DFT results

crystal  system  theory  remark  oxygen-17 quadrupolar coupling C_Q [MHz]
a-InGaZnO4 at a low density of 4.75 g/cm³  O atom (bonded to 3 In; 3.12 Å from the defect) at an O vacancy holding two H (charge 0; as two H on metals; the missing O was bonded to 2 In, 1 Ga and 1 Zn; nearest metals Zn at 2.0 Å, Ga at 2.4 Å, In at 2.5 Å, In at 2.5 Å and Ga at 3.3 Å)  HSE06 on r2SCAN geometries  such values missed their lab check; a learned potential made the glass  5.37